First-principles data

- gas-phase dissociative ionization e⁻ + InCl2(OMe) → InCl2⁺ + OCH3 + 2 e⁻: r2SCAN-D4//ωB97X-D3(BJ) (remark: not checked against measurements) 0 K thermochemical limit for the reaction 10.87 eV
- gas-phase dissociative electron attachment e⁻ + Ta(vinyl)Cl4 → Ta(vinyl)Cl3⁻ (rearranged) + Cl: r2SCAN-D4//ωB97X-D3(BJ) (remark: not checked against measurements) 0 K thermochemical limit for the reaction 1.68 eV
- e + Ir(O)H2 → H + Ir(O)H+ + 2e (dissociative ionization, gas phase): PBE0-D3(BJ)//ωB97X-D3(BJ) (remark: not checked against measurements) 0 K thermochemical limit for the reaction 12.15 eV
- the gas-phase dissociative electron attachment e⁻ + SO(OH) → SO + OH⁻: ωB97M-V//ωB97X-D3(BJ) (remark: not checked against measurements) 0 K thermochemical limit for the reaction 1.22 eV
- gas-phase dissociative electron attachment e⁻ + InCl2(SMe) → InCl2⁻ + SMe: CCSD(T)//ωB97X-D3(BJ) (remark: not checked against measurements) 0 K thermochemical limit for the reaction -0.53 eV
- FeI⁻ + CO⁺ ion-pair channel of gas-phase FeI(CO) under electron impact: B2GP-PLYP-D3(BJ)//ωB97X-D3(BJ) (remark: not checked against measurements) 0 K thermochemical limit for the reaction 14.39 eV
- gas-phase EI fragmentation pathway CHI2 + e⁻ → CI2 + H⁺ + 2e⁻: ωB97M-V//ωB97X-D3(BJ) (remark: not checked against measurements) 0 K thermochemical limit for the reaction 17.38 eV
- gas-phase EI fragmentation pathway ZrF3Cl + e⁻ → ZrF2Cl + F⁺ + 2e⁻: CCSD(T)//ωB97X-D3(BJ) (remark: not checked against measurements) 0 K thermochemical limit for the reaction 23.99 eV
- gas-phase dissociative electron attachment e⁻ + MoCl(PMe3) → Mo(PMe3) + Cl⁻: ωB97M-V//ωB97X-D3(BJ) (remark: not checked against measurements; a ground state's spin is unsure) 0 K thermochemical limit for the reaction 1.47 eV
- gas-phase dissociative electron attachment e⁻ + APTES → CH3CH2OSi(O)(OCH2CH3)CH2CH2CH2NH2 + C2H5⁻, parent molecule: (3-aminopropyl)triethoxysilane: B2GP-PLYP-D3(BJ)//ωB97X-D3(BJ) (remark: not checked against measurements) 0 K thermochemical limit for the reaction 4.19 eV
- the gas-phase dissociative ionization e⁻ + IrF2 → IrF⁺ + F + 2 e⁻: ωB97M-V//ωB97X-D3(BJ) (remark: not checked against measurements) 0 K thermochemical limit for the reaction 14.26 eV
- electron-induced dipolar dissociation of gaseous OsI4 into I⁻ and OsI3⁺: r2SCAN-D4//ωB97X-D3(BJ) (remark: not checked against measurements) 0 K thermochemical limit for the reaction 7.05 eV
- the gas-phase dissociative electron attachment e⁻ + GaF2Cl → GaFCl + F⁻: ωB97M-V//ωB97X-D3(BJ) (remark: not checked against measurements) 0 K thermochemical limit for the reaction 1.78 eV
- gas-phase dissociative electron attachment e⁻ + SH(OiPr) → SH⁻ + OiPr: PBE0-D3(BJ)//ωB97X-D3(BJ) (remark: not checked against measurements) 0 K thermochemical limit for the reaction 0.30 eV
- neutral loss of NiPr2 on electron ionization of gaseous SiCl2(NiPr2) (products: SiCl2⁺ + NiPr2 + 2 e⁻): r2SCAN-D4//ωB97X-D3(BJ) (remark: not checked against measurements) 0 K thermochemical limit for the reaction 11.55 eV
- dissociative electron attachment to gas-phase SnF2(OH)2 yielding SnF(OH)2⁻ + F: r2SCAN-D4//ωB97X-D3(BJ) (remark: not checked against measurements) 0 K thermochemical limit for the reaction 1.44 eV
- gas-phase EI fragmentation pathway GeOBr + e⁻ → GeO + Br⁺ + 2e⁻: B2GP-PLYP-D3(BJ)//ωB97X-D3(BJ) (remark: not checked against measurements) 0 K thermochemical limit for the reaction 12.32 eV
- neutral loss of OH on electron ionization of gaseous SiCl(OH)3 (products: SiCl(OH)2⁺ + OH + 2 e⁻): PBE0-D3(BJ)//ωB97X-D3(BJ) (remark: not checked against measurements) 0 K thermochemical limit for the reaction 12.76 eV
- the gas-phase dissociative electron attachment e⁻ + CHF=CF → C2F2 + H⁻, parent molecule: 1,2-difluorovinyl radical: CCSD(T)//ωB97X-D3(BJ) (remark: not checked against measurements) 0 K thermochemical limit for the reaction 1.97 eV
- gas-phase ion-pair formation e⁻ + c-C4H7F → C4H7⁺ (SMILES [CH]1CCC1) + F⁻ + e⁻, parent molecule: fluorocyclobutane: PBE0-D3(BJ)//ωB97X-D3(BJ) (remark: not checked against measurements) 0 K thermochemical limit for the reaction 8.58 eV
- gas-phase EI fragmentation pathway PbH3 + e⁻ → PbH2 + H⁺ + 2e⁻: PBE0-D3(BJ)//ωB97X-D3(BJ) (remark: not checked against measurements) 0 K thermochemical limit for the reaction 14.97 eV
- the gas-phase dissociative ionization e⁻ + TaCl2Br3 → TaCl2Br2 + Br⁺ + 2 e⁻: ωB97M-V//ωB97X-D3(BJ) (remark: not checked against measurements) 0 K thermochemical limit for the reaction 14.39 eV
- dissociative electron attachment to gas-phase WH4 yielding H⁻ and WH3: PBE0-D3(BJ)//ωB97X-D3(BJ) (remark: not checked against measurements) 0 K thermochemical limit for the reaction 2.24 eV
- neutral loss of NH2 on electron ionization of gaseous Ga(NH2)3 (products: Ga(NH2)2⁺ + NH2 + 2 e⁻): r2SCAN-D4//ωB97X-D3(BJ) (remark: not checked against measurements) 0 K thermochemical limit for the reaction 10.31 eV